DFT results

hafnium zirconate (space group Pc), complex formed by a Sc-for-Hf substitution and an O monovacancy (ScHf–VO), polar orthorhombic phase, Hf and Zr in alternate (001) planes, charge 0, spin 1/2, on the O site with 2 Hf and 1 Zr at a mean 2.11 Å, about C1 symmetry, nucleus: O with 2 Hf at 2.09 to 2.34 Å and 2 Zr at 2.18 to 2.22 Å, 2.22 Å from the atom with the most spin by DD-PBE0 on HSE06 geometries (remark: the sign means little, as η is near 1) -> ¹⁷O nuclear quadrupole coupling e²Qq/h -0.98 MHz
alpha-aluminium oxide (space group R-3c), complex formed by a Mg-for-Al substitution and a Mg-for-Al substitution (MgAl–MgAl), charge -1, spin 1/2, about C1 symmetry, nucleus: O with 4 Al at 1.87 to 2.02 Å, 2.51 Å from the atom with the most spin by hybrid DFT (HSE06) (remark: the sign means little, as η is near 1) -> ¹⁷O nuclear quadrupole coupling e²Qq/h -0.93 MHz, η_EFG 0.95
o-hafnium dioxide (space group Pca2_1), complex formed by an Al-for-Hf substitution and an Y-for-Hf substitution (AlHf–YHf), charge -1, spin 1/2, about C1 symmetry, nucleus: O with 1 Al at 1.90 Å, 1 Hf at 2.29 Å and 1 Y at 2.56 Å, with the most spin by r²SCAN on HSE06 geometries (remark: this charge is never the stable one; the electron may be partly the host's own) -> ¹⁷O nuclear quadrupole coupling e²Qq/h -10.3 MHz, spin density integrated over the atom's Voronoi cell 0.652 electrons
monoclinic zirconium oxide (space group P2_1/c), Bi-for-Zr substitution (BiZr), charge 0, spin 1/2, about C1 symmetry, nucleus: O with 2 Zr at 2.07 to 2.09 Å and 1 Bi at 2.20 Å, 2.2 Å from the atom with the most spin by r²SCAN on HSE06 geometries (remark: this charge is never the stable one) -> ¹⁷O nuclear quadrupole coupling e²Qq/h -2.23 MHz, spin density integrated over the atom's Voronoi cell 0.077 electrons